DFT results

[PET-OMat-S (machine-learned potential)] MgZn4Te5 in R3m: bulk modulus = 39 GPa
[SevenNet-l3i5 (machine-learned potential)] ZrSnHf4O12 (zirconium tin hafnium oxide) in I222: bulk modulus = 62 GPa
[PBE] Al4Sb3As in P-43m: bulk modulus = 53 GPa
[EAM (force field)] intermetallic Au4Ag in R-3m: bulk modulus = 150 GPa